First-principles data

Task: estimate the GGA-PBEsol result for monoclinic Rb₄Pd₃Ni₃S₈ [C2] (-1% equibiaxial strain in (001)) (remark: doubtful).
Answer: hole effective mass (harmonic mean over directions) 7.090 mₑ

Task: estimate the LDA result for α-Ti [P63/mmc].
Answer: electronic DOS in a window of about ±0.2 eV centered on the Fermi energy 1.062 states/eV per atom and average electron speed at the Fermi level 2.754 10⁵ m/s

Task: estimate the LDA result for tetragonal K₂PdF₄ [P4/mmm].
Answer: calculated smallest direct gap 1.409 eV

Q: What does r²SCAN give for tetragonal MoNi [P4/mmm] (-0.8% equibiaxial strain in (001))?
A: The calculated energy band gap is 0.00 eV.